Simulation summary

We ran LAK on Be₃CuS₄ in P4̄3m (remark: doubtful: it includes the strain energy of another functional's geometry) and found that its energy of mixing from BeS and CuS in the F-43m structure is 88.48 meV/atom. When BeCuS₂ in P4̄m2 is calculated with HISS (remark: doubtful: it includes the strain energy of another functional's geometry), the energy of mixing from BeS and CuS in the F-43m structure is 40.13 meV/atom.